Simulation summary

Compound, Symmetry, System, Functional, Remark, Result
BaSr3Cu4Sb4, C2/m, -, HISS, doubtful, theoretical bandgap 0.60 eV
ZrWS2Te2, P3m1, at 4 GPa, r2SCAN+rVV10, -, unit cell dimension a 3.472 angstrom; unit-cell parameter c 12.67 angstrom; calculated density 7.459 g/cm³; mean NN distance 2.580 angstrom; minimum distance from S to its nearest neighbors 2.450 angstrom; longest center-to-vertex distance in the S coordination polyhedron 2.488 angstrom
LuRhH6, R-3m, -, PBEsol, -, mean atomic volume 7.6 A^3/atom
CaInSiH, P3m1, -, LDA, doubtful: the gap is so narrow that the bands may be inverted, electron band mass 0.24 m0
Y2InGe, Amm2, -, r2SCAN, -, calculated density 5.960 g/cm³; mean NN distance 2.912 angstrom; unit cell dimension a 4.125 angstrom; lattice parameter b 4.441 angstrom; unit-cell parameter c 11.11 angstrom; ⟨d⟩ from the Y site to its 7 NNs 3.158 angstrom
Zr4AuGe, I422, -, PBEsol, without LO-TO splitting, ω_max(Γ) 230 cm⁻¹
RbLiPtF6, P312, -, r2SCAN+SOC, -, theoretical minimum direct band gap 3.054 eV
Rh3Al5, Cmm2, lattice fixed to that of Ag3Al5, r2SCAN, -, electronic DOS in a window of about ±0.2 eV centered on the Fermi energy 0.468 states/eV per atom